DFT results

When the reaction O-H* + O-BH2* → (O)2BH* + H2 (later ligand exchange; following O-H* + BH3 → O-BH2* + H2; the grafted B is bonded to one O and one OH of the surface) on OH-terminated amorphous SiO₂ (4.1 OH nm⁻²) (simulation cell of area 1.45 nm²) is calculated with r2SCAN+rVV10 (remark: one patch of a glass that a learned potential made), the highest occupied level of the slab (before the step, relative to vacuum) is -7.54 eV, the lowest unoccupied level of the slab (before the step, relative to vacuum) is -1.88 eV and the change in the cell's outward dipole (at the transition state, from the surface before the step) is 0.06 e Å.
When the etch step (*Si)(*SiH)2SiCl + HF(g) → (*Si)(*SiH)SiClF + *SiH2 (HF breaking the Si-Si chain bond) on Si(110) surface with each topmost Si atom bonded to one H atom (in-plane cell area of 1.25 nm²) is calculated with r2SCAN+rVV10 (remark: its k-points omit Γ, so the gap may be too wide), the highest occupied level of the slab (before the step, relative to vacuum) is -5.47 eV and the lowest unoccupied level of the slab (before the step, relative to vacuum) is -3.39 eV.